Calculated properties

Calculations on L12 Ni3Ge (-4.5% biaxial strain in the (111) plane) with LDA+SOC yield a Fermi-surface average of vF of 1.636 10⁵ m/s.
Calculations on K2SrIn (P4/mmm) with LDA (remark: doubtful) yield a Fermi-surface average of vF of 2.778 10⁵ m/s.